First-principles data

compound & symmetry & theory & result \\
\hline
LaMg2Bi2 & P-3m1, trigonal & r²SCAN+rVV10 & orbital-resolved DOS at EF for La 5d (eV⁻¹ per La atom) 1.45; orbital-resolved DOS at EF for La 4f (eV⁻¹ per La atom) 0.26; orbital-resolved DOS at EF for Bi 6s (eV⁻¹ per Bi atom) 0.024; orbital-resolved DOS at EF for Bi 6p (eV⁻¹ per Bi atom) 0.10 \\
Y3Rh4Sn & R-3m, rhombohedral & r²SCAN & orbital-resolved DOS at EF for Y 4d (eV⁻¹ per Y atom) 0.37; orbital-resolved DOS at EF for Rh 4d (eV⁻¹ per Rh atom) 0.77; orbital-resolved DOS at EF for Sn 5s (eV⁻¹ per Sn atom) 0.036; orbital-resolved DOS at EF for Sn 5p (eV⁻¹ per Sn atom) 0.68 \\
MgZn11Ga & C2/m, monoclinic & r²SCAN & orbital-resolved DOS at EF for Zn 3d (eV⁻¹ per Zn atom) 0.007; orbital-resolved DOS at EF for Ga 4s (eV⁻¹ per Ga atom) 0.059; orbital-resolved DOS at EF for Ga 4p (eV⁻¹ per Ga atom) 0.28 \\
Sc11Mg9Pt4 & Cmmm, orthorhombic & r²SCAN & orbital-resolved DOS at EF for Sc 3d (eV⁻¹ per Sc atom) 1.31; orbital-resolved DOS at EF for Pt 5d (eV⁻¹ per Pt atom) 0.12 \\
Sr2Cu6As3 & P-62m, hexagonal & r²SCAN & orbital-resolved DOS at EF for Sr 4d (eV⁻¹ per Sr atom) 0.24; orbital-resolved DOS at EF for Cu 3d (eV⁻¹ per Cu atom) 0.10; orbital-resolved DOS at EF for As 4s (eV⁻¹ per As atom) 0.003; orbital-resolved DOS at EF for As 4p (eV⁻¹ per As atom) 0.27 \\
Co5Ni3 & I-4m2 & r²SCAN & orbital-resolved DOS at EF for Co 3d (eV⁻¹ per Co atom) 0.71; orbital-resolved DOS at EF for Ni 3d (eV⁻¹ per Ni atom) 0.55 \\
Y8RhCu2 & C2/m & r²SCAN & orbital-resolved DOS at EF for Y 4d (eV⁻¹ per Y atom) 0.72; orbital-resolved DOS at EF for Rh 4d (eV⁻¹ per Rh atom) 0.24; orbital-resolved DOS at EF for Cu 3d (eV⁻¹ per Cu atom) 0.065 \\
Pd2TeO6 & P42/mnm, tetragonal & r²SCAN & orbital-resolved DOS at EF for Pd 4d (eV⁻¹ per Pd atom) 0.37; orbital-resolved DOS at EF for Te 5s (eV⁻¹ per Te atom) 0.018; orbital-resolved DOS at EF for Te 5p (eV⁻¹ per Te atom) 0.065; orbital-resolved DOS at EF for O 2p (eV⁻¹ per O atom) 0.072 \\
GdZnGa & P63/mmc, hexagonal & r²SCAN & orbital-resolved DOS at EF for Gd 5d (eV⁻¹ per Gd atom) 0.87; orbital-resolved DOS at EF for Gd 4f (eV⁻¹ per Gd atom) 0.036; orbital-resolved DOS at EF for Zn 3d (eV⁻¹ per Zn atom) 0.018; orbital-resolved DOS at EF for Ga 4s (eV⁻¹ per Ga atom) 0.007; orbital-resolved DOS at EF for Ga 4p (eV⁻¹ per Ga atom) 0.49 \\
Zr4Ta2Al3C3 & C2/c, monoclinic & r²SCAN & orbital-resolved DOS at EF for Zr 4d (eV⁻¹ per Zr atom) 0.46; orbital-resolved DOS at EF for Ta 5d (eV⁻¹ per Ta atom) 0.49; orbital-resolved DOS at EF for Al 3p (eV⁻¹ per Al atom) 0.14; orbital-resolved DOS at EF for C 2p (eV⁻¹ per C atom) 0.039 \\
Y2Pt2Ga & C2/c, monoclinic & r²SCAN & orbital-resolved DOS at EF for Y 4d (eV⁻¹ per Y atom) 0.73; orbital-resolved DOS at EF for Pt 5d (eV⁻¹ per Pt atom) 0.17; orbital-resolved DOS at EF for Ga 4s (eV⁻¹ per Ga atom) 0.030; orbital-resolved DOS at EF for Ga 4p (eV⁻¹ per Ga atom) 0.58 \\
La2AgIn & Fm-3m, cubic & r²SCAN & orbital-resolved DOS at EF for La 5d (eV⁻¹ per La atom) 1.15; orbital-resolved DOS at EF for La 4f (eV⁻¹ per La atom) 0.074; orbital-resolved DOS at EF for Ag 4d (eV⁻¹ per Ag atom) 0.089; orbital-resolved DOS at EF for In 5s (eV⁻¹ per In atom) 0.025; orbital-resolved DOS at EF for In 5p (eV⁻¹ per In atom) 0.58 \\
La4PdPTe2 & P2/m, monoclinic & r²SCAN+rVV10 & orbital-resolved DOS at EF for La 5d (eV⁻¹ per La atom) 1.04; orbital-resolved DOS at EF for La 4f (eV⁻¹ per La atom) 0.086; orbital-resolved DOS at EF for Pd 4d (eV⁻¹ per Pd atom) 0.10; orbital-resolved DOS at EF for P 3p (eV⁻¹ per P atom) 0.086; orbital-resolved DOS at EF for Te 5s (eV⁻¹ per Te atom) 0.011; orbital-resolved DOS at EF for Te 5p (eV⁻¹ per Te atom) 0.065 \\
Pt2SnBi3 & Pm, monoclinic & r²SCAN+rVV10 & orbital-resolved DOS at EF for Pt 5d (eV⁻¹ per Pt atom) 0.12; orbital-resolved DOS at EF for Sn 5s (eV⁻¹ per Sn atom) 0.047; orbital-resolved DOS at EF for Sn 5p (eV⁻¹ per Sn atom) 0.24; orbital-resolved DOS at EF for Bi 6s (eV⁻¹ per Bi atom) 0.026; orbital-resolved DOS at EF for Bi 6p (eV⁻¹ per Bi atom) 0.32 \\
PtAu4Zn5 & P4/mmm, tetragonal & r²SCAN & orbital-resolved DOS at EF for Pt 5d (eV⁻¹ per Pt atom) 0.36; orbital-resolved DOS at EF for Au 5d (eV⁻¹ per Au atom) 0.057; orbital-resolved DOS at EF for Zn 3d (eV⁻¹ per Zn atom) 0.005 \\
TaW5 & C2/m, monoclinic & r²SCAN & orbital-resolved DOS at EF for Ta 5d (eV⁻¹ per Ta atom) 0.28; orbital-resolved DOS at EF for W 5d (eV⁻¹ per W atom) 0.27 \\
Ba2RhZn6 & P-3m1, trigonal & r²SCAN & orbital-resolved DOS at EF for Ba 5d (eV⁻¹ per Ba atom) 0.89; orbital-resolved DOS at EF for Rh 4d (eV⁻¹ per Rh atom) 0.40; orbital-resolved DOS at EF for Zn 3d (eV⁻¹ per Zn atom) 0.007 \\
Ba2N2I & C2/c, monoclinic & r²SCAN+rVV10 & orbital-resolved DOS at EF for Ba 5d (eV⁻¹ per Ba atom) 0.27; orbital-resolved DOS at EF for N 2p (eV⁻¹ per N atom) 0.52; orbital-resolved DOS at EF for I 5p (eV⁻¹ per I atom) 0.015 \\
Zr2Cu2Al & Cmmm, orthorhombic & r²SCAN & orbital-resolved DOS at EF for Zr 4d (eV⁻¹ per Zr atom) 1.17; orbital-resolved DOS at EF for Cu 3d (eV⁻¹ per Cu atom) 0.16; orbital-resolved DOS at EF for Al 3p (eV⁻¹ per Al atom) 0.39 \\
CoRuAl2 & Fm-3m, cubic & r²SCAN & orbital-resolved DOS at EF for Co 3d (eV⁻¹ per Co atom) 0.39; orbital-resolved DOS at EF for Ru 4d (eV⁻¹ per Ru atom) 0.36; orbital-resolved DOS at EF for Al 3p (eV⁻¹ per Al atom) 0.13 \\
CaAu4Ga2 & I4/mmm, tetragonal & r²SCAN & orbital-resolved DOS at EF for Ca 3d (eV⁻¹ per Ca atom) 0.27; orbital-resolved DOS at EF for Au 5d (eV⁻¹ per Au atom) 0.077; orbital-resolved DOS at EF for Ga 4s (eV⁻¹ per Ga atom) 0.073; orbital-resolved DOS at EF for Ga 4p (eV⁻¹ per Ga atom) 0.35 \\
Rh7Pt5 & C2/m, monoclinic & r²SCAN & orbital-resolved DOS at EF for Rh 4d (eV⁻¹ per Rh atom) 1.73; orbital-resolved DOS at EF for Pt 5d (eV⁻¹ per Pt atom) 1.13 \\
MgHfZn3 & Cmcm, orthorhombic & r²SCAN & orbital-resolved DOS at EF for Hf 5d (eV⁻¹ per Hf atom) 1.22; orbital-resolved DOS at EF for Zn 3d (eV⁻¹ per Zn atom) 0.014 \\
NiPd12Pt3 & P4/mmm, tetragonal & r²SCAN & orbital-resolved DOS at EF for Ni 3d (eV⁻¹ per Ni atom) 1.71; orbital-resolved DOS at EF for Pd 4d (eV⁻¹ per Pd atom) 1.16; orbital-resolved DOS at EF for Pt 5d (eV⁻¹ per Pt atom) 1.37 \\
SnTeSe & Pnma, orthorhombic & r²SCAN+rVV10 & orbital-resolved DOS at EF for Sn 5s (eV⁻¹ per Sn atom) 0.025; orbital-resolved DOS at EF for Sn 5p (eV⁻¹ per Sn atom) 0.058; orbital-resolved DOS at EF for Te 5s (eV⁻¹ per Te atom) 0.003; orbital-resolved DOS at EF for Te 5p (eV⁻¹ per Te atom) 0.22; orbital-resolved DOS at EF for Se 4p (eV⁻¹ per Se atom) 0.049 \\
MgPt4CuAl2 & R-3m, rhombohedral & r²SCAN & orbital-resolved DOS at EF for Pt 5d (eV⁻¹ per Pt atom) 0.41; orbital-resolved DOS at EF for Cu 3d (eV⁻¹ per Cu atom) 0.11; orbital-resolved DOS at EF for Al 3p (eV⁻¹ per Al atom) 0.37 \\
Sr3Mg2 & P4/mbm, tetragonal & r²SCAN & orbital-resolved DOS at EF for Sr 4d (eV⁻¹ per Sr atom) 1.03 \\
Nb4FeNi & P4/mcc & r²SCAN & orbital-resolved DOS at EF for Nb 4d (eV⁻¹ per Nb atom) 0.89; orbital-resolved DOS at EF for Fe 3d (eV⁻¹ per Fe atom) 0.67; orbital-resolved DOS at EF for Ni 3d (eV⁻¹ per Ni atom) 0.32 \\
Sc3Au4Zn2 & C2/m, monoclinic & r²SCAN & orbital-resolved DOS at EF for Sc 3d (eV⁻¹ per Sc atom) 0.88; orbital-resolved DOS at EF for Au 5d (eV⁻¹ per Au atom) 0.068; orbital-resolved DOS at EF for Zn 3d (eV⁻¹ per Zn atom) 0.006 \\
CaRh4Ga2Si & R-3m, rhombohedral & r²SCAN & orbital-resolved DOS at EF for Ca 3d (eV⁻¹ per Ca atom) 0.13; orbital-resolved DOS at EF for Rh 4d (eV⁻¹ per Rh atom) 0.27; orbital-resolved DOS at EF for Ga 4s (eV⁻¹ per Ga atom) 0.030; orbital-resolved DOS at EF for Ga 4p (eV⁻¹ per Ga atom) 0.34; orbital-resolved DOS at EF for Si 3p (eV⁻¹ per Si atom) 0.13 \\
Mg3InSn4 & P4/mmm, tetragonal & r²SCAN & orbital-resolved DOS at EF for In 5s (eV⁻¹ per In atom) 0.20; orbital-resolved DOS at EF for In 5p (eV⁻¹ per In atom) 0.25; orbital-resolved DOS at EF for Sn 5s (eV⁻¹ per Sn atom) 0.079; orbital-resolved DOS at EF for Sn 5p (eV⁻¹ per Sn atom) 0.53 \\
La2YAg2 & P21/m, monoclinic & r²SCAN & orbital-resolved DOS at EF for La 5d (eV⁻¹ per La atom) 1.05; orbital-resolved DOS at EF for La 4f (eV⁻¹ per La atom) 0.12; orbital-resolved DOS at EF for Y 4d (eV⁻¹ per Y atom) 1.12; orbital-resolved DOS at EF for Ag 4d (eV⁻¹ per Ag atom) 0.054 \\